Calculated properties

| Formula | Symmetry | System | Method | Remark | Result |
|---|---|---|---|---|---|
| As₃BN₄ | P4̄3m, no. 215 | - | DFT (r2SCAN) | - | density ρ 5.112 g/cm^3; mean NN distance 1.770 Å; unit cell dimension a 4.559 Å; mean As-site bond distance (CN = 4) 2.159 Å |
| Na₂KP | Pmmn, no. 59 | under biaxial strain of +1.5% in the (001) plane, other dimensions fixed | hybrid DFT (HSE06) | without LO-TO splitting | highest-frequency Γ mode without LO–TO splitting 228 cm⁻¹ |